Simulation summary

Compound, Space group, Method, "Line resistivity at 8 nm linewidth and 300 K (square cross-section, r2SCAN) [μΩ·cm]"
Ga2InAu2, "P63/mmc, No. 194", DFT-r2SCAN, 21.8